ordered Sn0.4Ge0.6Se [Immm, orthorhombic] was studied in HSE06 (remark: doubtful: it includes the strain energy of another functional's geometry), where its energy of formation equals -0.23 eV per atom.

wurtzite CdS [P63mc] (started as wurtzite) was studied in PBEsol, where its lowest optical phonon at the zone centre (negative if imaginary) equals 44.10 cm⁻¹.

Within SevenNet-0 (machine-learned potential), CoPtAg2Al4 [P4mm, tetragonal] is found to have a volume of 15.1 Å³ per atom.

1T-manganese ditelluride [P-3m1, trigonal] was studied in vdW-DF-cx, where its density of states within about 0.2 eV of the Fermi level equals 0.525 states/eV per atom, its mean Fermi velocity equals 4.857 10⁵ m/s, its spin polarisation near the Fermi level equals 36.93 %, its shear modulus (Hill average) equals 17.12 GPa, its Young's modulus (Hill average) equals 45.14 GPa and its elastic constant C11 equals 73.70 GPa.

Li3PSe4 [Pmn21] was studied in r2SCAN, where its hole mass (harmonic mean over directions) equals 1.165 m_e.

Within PBEsol, copper(II) aluminate spinel (-0.5% uniaxial strain along [001]) is found to have a net moment of 0.14 μB per atom.

Within LDA, MnNi2As [P4/mmm] (-2.4% biaxial strain in the (001) plane) is found to have a net moment of 0.00 μB per atom.

Within rSCAN, V3Cr2C2N3 [R3m, rhombohedral] is found to have a spin polarisation near the Fermi level of 44.67 % and a largest spin moment on one atom of 2.841 μB.

YPdGa [P-62m, hexagonal] (-2.4% biaxial strain in the (0001) plane) was studied in r2SCAN, where its strain normal to the (0001) plane equals 3.946 %.

Within SCAN, PbZnS2 [I-42d, tetragonal] is found to have a calculated band gap of 1.43 eV.

Within SevenNet-l3i5 (machine-learned potential), TiFePd2 [I4/mmm] is found to have an energy of formation of -0.44 eV per atom.

Within r2SCAN, V2W2Mo3 [C2/m] is found to have a lattice constant a of 9.332 Å, a lattice constant b of 4.410 Å, a lattice constant c of 5.152 Å, a density of 11.92 g/cm³, a mean distance to the nearest neighbour of 2.674 Å and a β of the conventional cell of 95.60 °.

Within PBEsol, MnNi5Ga2 [I4/mmm] (remark: not the ground state) is found to have a calculated band gap of 0.00 eV.

CsTaBr6 (cesium hexabromotantalate(V)) [C2/m, monoclinic] (on the lattice of CsTaCl6) was studied in HSE06, where its calculated band gap equals 2.83 eV.

PbGa2 [I4/mmm] was studied in r2SCAN+SOC (remark: doubtful: it relaxed to a cell whose proportions differ from the given one's by over 8%), where its density of states within about 0.2 eV of the Fermi level equals 0.443 states/eV per atom and its mean Fermi velocity equals 10.16 10⁵ m/s.

Within HSE12s+SOC, Ni2Pd2In5Bi [P3m1, trigonal] is found to have a density of states within about 0.2 eV of the Fermi level of 0.302 states/eV per atom.

Within r2SCAN+rVV10, C4H9PO4Se [Pc, monoclinic] (at 2 GPa) is found to have a volume of 9.8 Å³ per atom.

Na2TeO4 [Cmcm] was studied in PBEsol (remark: without LO-TO splitting), where its top optical phonon equals 813 cm⁻¹.

Within PBEsol, SrNi2Si2 [I4/mmm] is found to have an elastic constant C33 of 105.3 GPa, an elastic constant C44 of 64.97 GPa, a Poisson's ratio (Hill average) of 0.247, a longitudinal speed of sound in a polycrystal of 5.415 km/s, a transverse speed of sound in a polycrystal of 3.139 km/s and an elastic Debye temperature of 410.2 K.

HfPtSe2Te2 [C2/m] was studied in HSE06, where its density of states within about 0.2 eV of the Fermi level equals 0.099 states/eV per atom.

Within rev-vdW-DF2, Hf3S3Se2Te [P3m1, trigonal] is found to have an energy of formation of -1.44 eV per atom.

Ru4Cu [Immm, orthorhombic] (+2.4% biaxial strain in the (001) plane) was studied in r2SCAN, where its volume equals 13.7 Å³ per atom.

Nb11W [Immm, orthorhombic] (at 5 GPa) was studied in r2SCAN, where its lattice constant a equals 4.608 Å, its lattice constant b equals 9.215 Å, its lattice constant c equals 9.808 Å, its density equals 9.616 g/cm³, its mean distance to the nearest neighbour equals 2.800 Å and its shortest distance from W to its first shell of neighbours equals 2.784 Å.

Within PBEsol, PbGe3 [I-42d] is found to have a density of states within about 0.2 eV of the Fermi level of 0.091 states/eV per atom.

C4H5BrAtN3 [P-1, triclinic] was studied in HSE06+D3, where its density equals 3.097 g/cm³, its mean distance to the nearest neighbour equals 1.272 Å, its lattice constant a equals 6.122 Å, its lattice constant b equals 8.038 Å, its lattice constant c equals 8.706 Å and its mean distance from the At site to its first shell of neighbours equals 2.470 Å.

Within PBEsol, La2Cr2CSi2 [I4/mmm, tetragonal] is found to have a volume of 17.8 Å³ per atom.

Al2SSe2 [I4_1md, tetragonal] (-3.6% uniaxial strain along [110]) was studied in r2SCAN, where its hole mass (harmonic mean over directions) equals 0.662 m_e, its energy relative to the unstrained cell equals 1.484 meV/atom and its uniaxial stress, positive in tension equals -0.456 GPa.

C2H6Zn [P21/c] (at 2 GPa) was studied in LDA, where its volume equals 7.6 Å³ per atom.

Within PBEsol+D3(BJ), CdAg3 [Cmcm, orthorhombic] is found to have a density of states within about 0.2 eV of the Fermi level of 0.236 states/eV per atom.

Co2Al3 [P-3m1] was studied in PBEsol+DMFT, where its calculated band gap equals 0.00 eV.

Ni3PO7 [R3m, rhombohedral] was studied in PBE+U, where its net moment equals 0.00 μB per atom.

Al6Te2Se3S [P3m1, trigonal] (-1% biaxial strain in the (0001) plane) was studied in PBEsol+D3, where its calculated band gap equals 0.73 eV.